DFT results

crystal, case, method, remark, Zn 1s XPS binding energy shift (initial-state approximation) referenced to the mean of all Zn sites in the defect-free film [eV], defect-induced initial-state shift in the Zn 1s binding energy of the same atom [eV]
low-density non-crystalline InGaZnO4 (mass density 5.53 g/cm³), "Zn atom (bonded to 4 O; 2.97 Å from the defect) at interstitial H (charge +1; as a hydroxyl; nearest metals Zn at 2.3 Å, Ga at 2.5 Å, In at 2.6 Å, Zn at 2.8 Å and In at 2.9 Å)", r²SCAN, "not checked against measurements; a learned potential made the glass; without the cell's charged background, about 0.2 eV higher per unit of positive charge; with the core hole its sign may differ", 0.04, 0.16